We ran r2SCAN+rVV10 on glassy 46.4TiO$_{2}$-19Al$_{2}$O$_{3}$-34.5ZrO$_{2}$ (mol%) (remark: a learned potential made the glass) and found that its density is 4.241 g/cm³, its Young's modulus is 135.906 GPa, its mean coordination of the cations is 5.567, its mean bond length is 1.970 Å and its formation energy is -3.378 eV/atom.